Computed values

| crystal | space group | theory | G$_{VRH}$ [GPa] | VRH Young's modulus [GPa] | elastic stiffness coefficient c$_{11}$ [GPa] | elastic stiffness coefficient c$_{12}$ [GPa] | elastic stiffness coefficient c$_{13}$ [GPa] | elastic stiffness coefficient c$_{33}$ [GPa] |
|---|---|---|---|---|---|---|---|---|
| tetragonal Mn$_2$CoAl | P4mm, no. 99 | MACE-MPA-0 (machine-learned potential) | 91.67 | 221.8 | 203.0 | 83.56 | 97.51 | 183.8 |